Calculated properties

hexagonal ThRu3B2 (P6/mmm) by DFT (r2SCAN) -> magnetic moment 0.00 μB per atom
orthorhombic La2InN (Cmcm) by DFT (r2SCAN) -> magnetic moment 0.00 μB per atom
rhombohedral Lu2Rh3Ge (R-3m) by DFT (r2SCAN) -> magnetic moment 0.00 μB per atom
monoclinic Tb3Co2Ge4 (C2/m) by DFT (r2SCAN) (remark: 4f moments left out) -> magnetic moment 0.00 μB per atom
CaCu2SiSe4 (Pmn21) by hybrid DFT (HSE06) -> magnetic moment 0.00 μB per atom
orthorhombic Sr2FeO3 (Immm) by DFT (r2SCAN) -> magnetic moment 0.00 μB per atom
monoclinic GeP (C2/m) by DFT (r2SCAN) -> magnetic moment 0.00 μB per atom
triclinic Au(SO3)Br (P-1) by r2SCAN+rVV10 -> magnetic moment 0.00 μB per atom
tetragonal VPd (P4/mmm) by DFT-PBEsol -> magnetic moment 0.00 μB per atom
LiBaNi(AsO4)2 (P1) by r2SCAN+U (remark: the magnetic order is undecided) -> magnetic moment 0.08 μB per atom
monoclinic Zn3P2S8 (C2) by DFT (r2SCAN) -> magnetic moment 0.00 μB per atom
cubic Mn2Co21B6 (Fm-3m) by DFT (r2SCAN) -> magnetic moment 1.25 μB per atom
Al17O21N3 (P1) by DFT (r2SCAN) -> magnetic moment 0.00 μB per atom
monoclinic Cd2Zn2TeSe3 (C2) by r2SCAN+rVV10 -> magnetic moment 0.00 μB per atom
alpha-MgSO4 by r2SCAN+rVV10 -> magnetic moment 0.00 μB per atom
orthorhombic CrCoP (Pnma) by DFT (r2SCAN) -> magnetic moment 0.00 μB per atom